DFT results

Crystal & System & Method & Remark & Result \\
\hline
β-Si$_3$N$_4$(0001) (NH$_2$: 6.0 nm⁻², NH: 6.0 nm⁻²) & band of the rock of CH3 bonded to N (the highest in wavenumber of 4 such; 2 modes per cell) at the reacting site after the step N-H* + HfCp(NMe2)3 → N-Hf(C5H5)(NMe2)2* + HNMe2, simulation cell of 1.5 nm² & r²SCAN+rVV10 & not checked against measurements; the product may have lower forms & absolute IR intensity A per cell (E-field perpendicular to the surface) 3.2 km/mol \\
H/Si(001)-(2×1) (fully covered apart from the reacting sites) & band of the scissor of BH2 bonded to two Si (one mode per cell) at the reacting site after the step B2H6(g) → BH3* + BH3(g) (at the two atoms of one dimer (bare Si and bare Si)), simulation cell of 2.4 nm² & rev-vdW-DF2 & not checked against measurements; the product may have lower forms & absolute IR intensity A per cell (E-field perpendicular to the surface) 14 km/mol \\
low-cristobalite SiO$_2$(101) (single-silanol coverage: 4.9 nm⁻²) & band of the antisymmetric Si-O stretch of O bonded to two Si (one mode per cell) at the reacting site after the step O-H* + SiMe2(NMe2)2 → O-SiMe2(NMe2)* + HNMe2, simulation cell of 1.6 nm² & r²SCAN+rVV10 & not checked against measurements; the product may have lower forms & absolute IR intensity A per cell (E-field perpendicular to the surface) 270 km/mol \\
hydroxylated α-Al$_2$O$_3$(0001) surface with 15.3 bridging OH groups per nm² & band of the Mo-O stretch of O bonded to Al and Mo (one mode per cell) at the reacting site before the step O-H* + O-MoF5* → (O)2MoF4* + HF (earlier: MoF6 binds at O-H and loses F as HF), simulation cell of 1.4 nm² & GGA-PBEsol & not checked against measurements & absolute IR intensity A per cell (E-field perpendicular to the surface) 150 km/mol \\
GaN(0001) with a full mixed monolayer on the first-layer Ga atoms (75% NH$_2$, 25% NH$_3$) & band of the N-H stretch of hydrogen-bonded NH2 bonded to Ga (3 modes per cell), simulation cell of 1.0 nm² & GGA-PBEsol & not checked against measurements; the slab has an unscreened polarization field & absolute IR intensity A per cell (E-field perpendicular to the surface) 0.0 km/mol \\
clean Si0.25Ge0.75(001)-2×1 & band of the umbrella of SiH3 bonded to Si (one mode per cell) at the reacting site after the step SiH4(g) → SiH3* + H* (at the two atoms of one dimer (bare Si and bare Si)), simulation cell of 2.5 nm² & GGA-PBEsol & not checked against measurements; the product may have lower forms; rough, from few k-points & IR band intensity per simulation cell (sum over both field directions parallel to the surface) 180 km/mol \\
otherwise H-saturated Ge(110) surface & band of the antisymmetric Si-H stretch of SiH3 bonded to Ge (one mode per cell) at the reacting site before the step SiH3* → SiH* + H2(g) (at two bonded surface atoms (Ge-SiH3 and Ge-H)), simulation cell of 1.4 nm² & rev-vdW-DF2 & not checked against measurements & absolute IR intensity A per cell (E-field perpendicular to the surface) 0.0 km/mol \\
hydroxylated monoclinic HfO$_2$($\bar{1}$11) with terminal and bridging OH densities of 2.3 and 2.3 nm⁻² respectively & band of the antisymmetric deformation of CH3 bonded to C (2 modes per cell) at the reacting site after the step OH* + EtSH → SEt* + H2O, simulation cell of 1.3 nm² & rev-vdW-DF2 & not checked against measurements; the product may have lower forms & absolute IR intensity A per cell (E-field perpendicular to the surface) 5.6 km/mol \\
AlN(0001) with a full mixed monolayer on the first-layer Al atoms (75% OH, 25% H$_2$O) & band of the O-H stretch of weakly hydrogen-bonded OH bonded to Al (the lower in wavenumber of 2 such; 5 modes per cell), simulation cell of 1.0 nm² & rev-vdW-DF2 & not checked against measurements; the slab has an unscreened polarization field & absolute IR intensity A per cell (E-field perpendicular to the surface) 31 km/mol \\